Q: What does HSE give for orthorhombic AlTi4Ge2AsO16 (Cmmm)?
A: The calculated band gap with SOC is 2.91 eV.

Task: estimate the r2SCANh result for monoclinic Zn15PtSn8O32 (C2/m).
Answer: calculated band gap with SOC 1.05 eV, calculated density 6.74 g cm⁻³ and signed distance to the hull of all other phases (positive above) 49 meV/atom

Q: What does HSE give for monoclinic Ga7BN8 (Cm)?
A: The calculated band gap with SOC is 3.41 eV, the calculated density is 5.99 g cm⁻³ and the signed distance to the hull of all other phases (positive above) is 141 meV/atom.

Task: estimate the HSE result for cubic Mg3MoN4 (I-43m).
Answer: calculated band gap with SOC 2.01 eV and signed distance to the hull of all other phases (positive above) 115 meV/atom